Simulation summary

With HSE06-D3(BJ)//r²SCAN+rVV10 with a ωB97M-V cluster correction, we obtain for the etch step (*O)3SiF + HF(g) + NH3(g) → (*O)2SiF2 + *OH + NH3(g) (HF breaking the Si-O back bond, with NH3 as the proton's relay) on amorphous SiO2 surface with 1.4 free OH/nm² (central Si with r(Si–F) = 1.58 Å and r(Si–O) = 1.62, 1.64, 1.66 Å before reaction, scissile bond 1.66 Å, A_cell = 1.45 nm²) (remark: r2SCAN+rVV10 missed its lab check on barriers; a barrierless path may exist; a higher saddle may lie on the way; one patch of a glass that a learned potential made; one site of one small amorphous model; the saddle covers only a later part of the step; the saddle covers only part of the step; the surface is metastable, as it has a lower form) a reverse barrier (from the adsorbed products) of 0.98 eV.